- H-terminated Si(111) with one H per top-layer Si atom, etch step (*Si)Si(OH)3 + HF(g) → *SiH + SiF(OH)3(g) (HF breaking the last Si-Si back bond; once the site has reacted with 2 H2O), 1.15 nm² supercell: rev-vdW-DF2//r2SCAN+rVV10 (remark: r2SCAN+rVV10 missed its lab check on barriers) activation barrier relative to the adsorbed state 1.58 eV, ETS relative to the separated reactants 1.07 eV, reverse barrier height referenced to the adsorbed products 3.11 eV
- O vacancy near the amorphous Al2O3/β-Ga2O3(-201) interface, 6.0 Å into the β-Ga2O3 from interface 1, total charge 0, reaction: the O vacancy + H2 → 2 H on its cations: RPBE (remark: one path at one site in one model; not checked against measurements) Ea,rev 1.54 eV
- the reaction CH3NH* → CH2NH* + H* on Al-terminated γ-TiAl(110): rev-vdW-DF2 breaking C-H bond distance at the TS 1.60 Å, magnitude of the TS imaginary frequency with the slab atoms held fixed 1057 cm^-1, q_Bader(ads) at the TS -1.32 e, zero-point energy correction to the forward activation energy -0.20 eV
- splitting of surface-bound Si2H6 into surface-bound SiH3SiH2 and one hydrogen adatom on the molybdenum/silicon-terminated (110) face of tetragonal MoSi2: RPBE//rev-vdW-DF2 (remark: not checked against measurements; an adsorbate has partly split) ΔrE for separately adsorbed species -0.19 eV
- (101) surface of α-cristobalite SiO2 with a single-silanol density of 4.9 nm⁻², surface Si atom (bonded to 3 O, and to S of the adsorbate; 1.2 Å below the adsorbate-free surface's top heavy atom) beside adsorbed atomic S, areal coverage of 0.61 per square nanometer: r2SCAN on r2SCAN+rVV10 geometries (remark: at best metastable, as a reacted form is lower; a bond of the surface opens) initial-state Bader charge of Si (no core hole) 3.09 e, final-state Bader charge of Si, including the core-hole charge 2.86 e
- [Ru(C2H7O7P2)(H2O)5]²⁺ complex in water, octahedral, doublet, ligand bound by 1 phosphoryl O, protonated at alcohol O and phosphoryl O ×3; ligand, in any protonation state: 1-hydroxyethane-1,1-diphosphonate: ωB97M-V/SMD//B3LYP-D4 with 12 explicit outer waters total outer-water charge (IAO) 0.88 e
- [CoCl(OH)(H2O)3] in water, trigonal bipyramidal, quartet: ωB97M-V/SMD//B3LYP-D4 with no outer waters ε_HOMO -9.371 eV, LUMO level (possibly a diffuse orbital) 0.567 eV, continuum solvation free energy ΔG_solv -167.6 kJ/mol, μ 10.41 D
- amorphous Al2O3 with 7.2 OH/nm², reaction O-H* + Ru(PhEt)(Et-chd) → O-Ru(PhEt)(Et-chd·H)* (Ru(PhEt)(Et-chd) = (1-ethyl-1,4-cyclohexadiene)(ethylbenzene)ruthenium), surface cell area 1.11 nm²: ωB97M-V//r2SCAN+rVV10 (remark: r2SCAN+rVV10 missed its lab check on barriers; a lower path may exist; crowded by its periodic images; one patch of a glass that a learned potential made; the slab has a lower form) activation energy from the adsorbed state 1.53 eV, apparent activation energy relative to the separated reactants 0.19 eV
- gaseous RuCpI(CO)2: ωB97X-D3(BJ) molecular dipole moment 5.83 D
- LuRu (Pm-3m, #221), (110) single crystal, in-plane transport perpendicular to [001], fully diffuse surface scattering (p = 0): r2SCAN + a Boltzmann size-effect model (remark: not checked against measurements; its bulk resistivity comes from a calculation that missed its lab check) square-wire resistivity at 295 K and 5 nm linewidth 22.3 uOhm cm, square-wire resistivity at 295 K and 10 nm linewidth 14.7 uOhm cm, square-wire resistivity at 295 K and 20 nm linewidth 10.7 uOhm cm
- (410) symmetric tilt boundary between bcc Ta grains with a Σ17 misorientation about [001]: r2SCAN meta-GGA (remark: not checked against measurements) work of separation per unit area 4.06 J m⁻²
- aqueous cleavage of the Si-O bond of Si(OSiH3)2(SiH3)-OSiH3 (a cluster model of silicon's native oxide) by OH⁻, 3 extra explicit H2O, [etchant] = 1 M, associative pathway: ωB97M-V/SMD//B3LYP-D4 (remark: this method missed its lab check) Gibbs free energy of the reactant complex relative to the separated reactants at 25 °C 40.9 kJ/mol, activation free energy from the separated reactants to the first transition state (Si–O bond formation) at 25 °C 41.4 kJ/mol, Gibbs free energy change for forming the intermediate adduct from the separated reactants at 25 °C 0.7 kJ/mol, Gibbs energy at 25 °C of the second transition state, where the silicon–oxygen bond breaks, referenced to infinitely separated reactants 23.2 kJ/mol, G(product complex) − G(separated reactants) at 25 °C -10.7 kJ/mol